Calculated properties

Sn₄Ni₄Y₃ [No. 71] by DFT-r2SCAN -> CIE L* 70, CIE 1976 a* coordinate 10, CIE 1976 b* coordinate 6, C* 12
Zn₂MoO₇Se [No. 4] by DFT-r2SCAN -> band gap pressure coefficient -38.3 meV/GPa, computed ∂Eg/∂(ln V) 1.65 eV, computed rate of change of the minimum vertical gap with the natural logarithm of volume 1.75 eV, inverse volume compressibility 43.1 GPa